Simulation summary

compound	space group	functional	formation energy [eV per atom]
BaBiCuF7	P2/c, monoclinic	r²SCAN	-2.87